Simulation summary

Crystal, Symmetry, System, Functional, Remark, E_vac − E_VBM [eV], experiment
GeSb2Se2Te2, R3m, "2D sheet, 2 monolayers", vdW-DF-C09, doubtful, 4.85, -
diamond cubic Si(001), Fd-3m, "d_slab = 8.2 Å, hydrogen termination", r2SCAN meta-GGA, -, 5.31, -
rocksalt PbS(001), -, d_slab = 11.8 Å, HSE06 hybrid DFT, -, 4.73, PbS (Fm-3m): ionisation energy 5 eV (photoemission threshold)
alpha-LiAlO2(11-20), -, d_slab = 7.1 Å, revPBE, -, 5.54, -
stishovite (SiO2), -, "(001) face, d_slab = 16.2 Å", PBE+D3(BJ), -, 6.67, SiO2 (amorphous): ionisation energy 9.4 eV
Ca2PbO4(010), Pbam, d_slab = 4.9 Å, r2SCAN meta-GGA, -, 5.17, -
ordered AlSe0.5S0.5, -, 2D sheet, GGA-PBE, doubtful, 5.13, -
SnGe4STe4, R3m, "(11-20) surface, 6.3 Å film", GGA-PBE, -, 4.92, -
rutile MgF2(100), -, d_slab = 9.4 Å, GGA-PBE, -, 9.51, -
Ga2CO(11-20), P3m1, d_slab = 6.7 Å, r2SCAN meta-GGA, -, 5.33, -
ordered Sn0.75Ge0.25Se2, P2/m, "2D sheet, 2 monolayers", revPBE+D3(BJ), -, 5.74, -
NaBiTe2, R3m, "(11-20) surface, 5.2 Å film", DFT-LDA, -, 5.49, -
In2NP, P3m1, "(11-20) surface, 5.8 Å film", WC, -, 5.16, -
Sn2SiGe3(100), Imm2, "d_slab = 6.3 Å, hydrogen termination", GGA-PBE, -, 4.54, -
HfPtS4, P2/m, "2D sheet, 2 monolayers", DFT-LDA, "doubtful: the cells may differ in a second way, such as a distortion that only some of them made, so their differences needn't come from the stated change", 6.36, -
ordered PbS0.5Se0.5(110), P4/mmm, d_slab = 12.0 Å, r2SCAN meta-GGA, -, 4.50, -
Lu2Si2O7(110), C2/m, d_slab = 10.6 Å, GGA-PBEsol, -, 6.65, -
rhombohedral In2O3(0001), -, d_slab = 4.9 Å, RPBE, -, 5.52, In2O3 (Ia-3): ionisation energy 8.15 eV
Ga3PAs2(100), I-4m2, d_slab = 5.9 Å, HSE06@PBE, -, 5.46, -
MgZnSe2, P3m1, "(11-20) surface, 6.2 Å film", PW91, -, 6.05, -
TiSn3S7Se, -, "neutral Se-on-S antisite (site 3 of 5) in a sheet, 36-atom cell", r2SCAN meta-GGA, -, 6.75, -
WSSe, R3m, "2D sheet, 2 monolayers", HSE06@PBE, doubtful, 4.43, -
SiGeN2O(100), P21, d_slab = 14.5 Å, GGA-PBE, -, 6.78, -
ordered In0.5Ga0.5S, R3m, "2D sheet, 4 monolayers", DFT-LDA, doubtful, 6.40, -